Task: estimate the DFT (r2SCAN) result for MgZrSb (I4/mmm).
Answer: bare plasma frequency ωpl 4.39 eV, rms electron group velocity at EF 6.13 ×10⁵ m/s, ρλ 17.0 ×10⁻¹⁶ Ω m², ωp,min 1.28 eV, largest intraband plasma frequency 5.30 eV and resistivity–mean free path product along the best axis 11.8 ×10⁻¹⁶ Ω m²

Task: estimate the DFT (r2SCAN) result for Fe2PuSi2 (C2/m).
Answer: per-atom electron population of the occupied Pu(6d) states 2.8, occupied Pu 6d band center relative to the Fermi level -3.35 eV, per-atom electron population of the occupied Pu(5f) states 5.3, occupied Pu 5f band center relative to the Fermi level -1.17 eV, per-atom electron population of the occupied Fe(3d) states 6.8 and occupied Fe 3d band center relative to the Fermi level -2.51 eV